{"formula": "silicon (100)-(2×1) with a single chlorine on each dimer atom, after 6.8 Cl per nm² are replaced by fluorine", "case": "in-plane supercell area: 1.18 nm2", "xc": "rev-vdW-DF2//r2SCAN+rVV10", "remark": "r2SCAN+rVV10 missed its lab check on level shifts", "vacuum level shift relative to the unmodified surface, referenced to the electrostatic potential deep in the slab [eV]": 0.54}